HSE06 on r2SCAN geometries run on non-crystalline In-Zn oxide of metal composition In:Zn = 5:1, O atom (bonded to 4 In; 2.79 Å from the defect) at an O vacancy (charge 0; the missing O was bonded to 3 In; nearest metals In at 1.5 Å, In at 1.9 Å, In at 2.7 Å, In at 2.8 Å and Zn at 2.9 Å) (remark: such values missed their lab check; a learned potential made the glass) finished: NQCC C_Q for ¹⁷O = 2.63 MHz
HSE06+rVV10 on r2SCAN+rVV10 geometries run on Ca adatom on a free-standing InSe monolayer containing a single top-layer Se vacancy (remark: the same calculation in r2SCAN+rVV10 missed its lab check) finished: saddle-point energy for passing through, measured from the free-atom limit = -1.43 eV, energy difference between the penetration transition state and an adatom on the pristine sheet, positive if the transition state is higher = -0.31 eV
TASK on r2SCAN geometries run on InGaZnO4 (R3m) with I on 1.56% of the O sites (7.7×10²⁰ cm⁻³), crystal with Ga and Zn in separate layers, periodic array of neutral dopants, site beside 1 Ga and 3 Zn, at the undoped r2SCAN lattice, no spin-orbit coupling (remark: not checked against measurements) finished: free electrons per dopant = 1
HSE06 on r2SCAN geometries run on amorphous In-Ga-Zn oxide (In:Ga:Zn = 1:1:2), O atom (bonded to 2 In and 1 Ga; 3.91 Å from the defect) at an O vacancy holding two H (charge +2; as one H on metal and a hydroxyl; the missing O was bonded to 1 In, 1 Ga and 2 Zn; nearest metals Zn at 2.0 Å, Zn at 2.0 Å, In at 2.2 Å, Ga at 2.4 Å and Zn at 3.4 Å) (remark: such values missed their lab check; a learned potential made the glass) finished: NQCC C_Q for ¹⁷O = 6.06 MHz
rev-vdW-DF2 run on SiHI₂ adsorbed on the CO-precovered Si-terminated Mo₃Si(110) surface (3.0 CO/nm²), lateral cell area: 1.35 nm² (remark: this method missed its lab check on clean surfaces; an adsorbed state may be short-lived) finished: weakening of adsorption relative to the clean surface (positive if weaker) = -0.03 eV
PBEsol + non-self-consistent spin-orbit coupling on rescaled r2SCAN geometries run on Mo (space group Im-3m, No. 229), substrate-free layer, 4.91 nm thick, parallel to the (110) plane, at 300 K, for charge transport in the [1-1-1] direction in a slab of 22 atomic planes (remark: not checked against measurements) finished: ballistic conductance per unit width = 80.4 G₀/nm, Sharvin conductance per unit area = 1.28 ×10¹⁵ S/m², ballistic conductance per unit area normalised by its bulk value = 1.00, bulk-normalized conductivity (CRTA, same τ as bulk) = 0.900
r2SCAN-D4//ωB97X-D3(BJ) run on gas-phase oxidative addition Mo(EtCp)2 + HI → MoH(EtCp)2I (remark: the same calculation in ωB97M-V missed its lab check on transition metals' reaction enthalpies) finished: ΔH_rxn at 298 K = -197.3 kJ mol⁻¹
r²SCAN run on iridium silicide IrSi (space group Pnma, No. 62), Bi solute, chemical-potential range limited by precipitation of the pure elements or by vacancies forming spontaneously, without other compounds as competing phases (remark: this method missed its lab check; this route is in doubt) finished: equilibrium activation energy for diffusion by the Si vacancy mechanism, relative to its most stable site (Ir-rich limit) = 2.92 eV, equilibrium activation energy for diffusion by the Si vacancy mechanism, relative to its most stable site (Si-rich limit) = 4.40 eV